Simulation summary

## orthorhombic Al2O3 (aluminum oxide) (Pnnm)
r2SCAN results
B0: 198 GPa
experimental value: Al2O3 (corundum, R-3c): bulk modulus = 251 GPa

## trigonal CrVN2 (P-3m1)
revTPSS results
ΔHf: -0.87 eV atom⁻¹

## CuPt-ordered InGaP2 (R3m)
r2SCAN results
BTE-calculated LTC along the a axis at 300 K using r2SCAN: 45.74 W/m-K
phonon thermal conductivity along b at 300 K from r²SCAN Boltzmann transport calculations: 45.74 W/m-K
κL along c at 300 K (r2SCAN-BTE): 42.45 W/m-K
MFP below which phonons contribute 50% of κ_lat at 300 K (r²SCAN, BTE): 332.1 nm
κL (avg., isotopically pure, 300 K, r2SCAN-BTE): 45.84 W/m-K
4-phonon to total scattering rate ratio for heat-carrying modes (phonon BTE, r2SCAN, 300 K): 20.0 %

## orthorhombic Zn2BeO3 (Cmc21), temperature: 300
r2SCAN results
largest principal value of the r2SCAN BTE lattice thermal conductivity tensor at 300 K: 21.56 W/m-K
κL (avg., isotopically pure, 300 K, r2SCAN-BTE): 21.43 W/m-K
4-phonon to total scattering rate ratio for heat-carrying modes (phonon BTE, r2SCAN, 300 K): 5.5 %
MFP below which phonons contribute 50% of κ_lat at 300 K (r²SCAN, BTE): 156.2 nm
BTE-calculated LTC along the a axis at 300 K using r2SCAN: 18.70 W/m-K
phonon thermal conductivity along b at 300 K from r²SCAN Boltzmann transport calculations: 20.34 W/m-K

## trigonal TiV3Mn6Fe8Si6 (P-3m1)
r2SCAN results
ρ: 7.22 g cm⁻³
E_compound − E_competing phases: 28 meV atom⁻¹
atomization energy per atom: 4.66 eV atom⁻¹
electronic density of states at the Fermi level N(EF): 0.22 per eV per atom

## Hf4NH5 (R3m)
r2SCAN results
magnetic moment per atom: 0.00 μB per atom

## orthorhombic ZrRuSi2 (Cmcm), (112) surface
r2SCAN results
work function Φ: 4.38 eV

## VBrF2 (C2/m)
r²SCAN+U+rVV10 results
B0: 37 GPa

## trigonal CuRhTe2 (P-3m1), (01-12) surface
r2SCAN results
E_surf: 0.41 J m⁻²

## rhombohedral Li2In3Sn3 (R-3m), (01-15) surface
r2SCAN results
E_surf: 0.49 J m⁻²

## tetragonal NiTiO4 (I41md)
r²SCAN+U results
ρ: 4.92 g cm⁻³

## triclinic CsIn(TeO3)Br2 (P-1)
HSE06 results
ΔHf: -1.34 eV atom⁻¹

## RbNaMgBr2Cl2 (Pmc21)
Boltzmann equation in r²SCAN results
proportion of κL due to wave-like phonon tunnelling at 300 K (Boltzmann equation, r2SCAN): 36.88 %
anisotropy factor κ_lat(max)/κ_lat(min) at T = 300 K from the BTE with the r2SCAN meta-GGA: 2.12
lowest directional κL at 300 K (r2SCAN, phonon BTE): 0.48 W/m-K
average phonon broadening relative to mode frequency at 300 K from the BTE with the r2SCAN functional: 7.32 %
κl,avg at T = 300 K (r²SCAN): 0.67 W/m-K

## tetragonal LiTi4N4 (I4/m)
PBEsol results
atomic volume: 10.3 Å³ per atom

## orthorhombic TiAl9 (Cmmm)
r2SCAN results
magnetic moment per atom: 0.00 μB per atom

## monoclinic MgPdS2 (C2/m)
LDA results
shear modulus: 28 GPa
Young's modulus: 76 GPa